LAK on r²SCAN geometries gives a Zn atom (bonded to 4 O; 3.31 Å from the defect) at interstitial H (charge -1; as H on metal; nearest metals Ga at 1.6 Å, In at 2.3 Å, Zn at 2.7 Å, Ga at 3.0 Å and Ga at 3.0 Å) in low-density amorphous InGaZnO₄ (4.75 g/cm³) (remark: such values missed their lab check; a learned potential made the glass; usually not the lowest form at this charge; includes a lasting rearrangement of the glass; the sign means little, as η is near 1) a ⁶⁷Zn NMR quadrupolar coupling parameter C_Q of -13.2 MHz.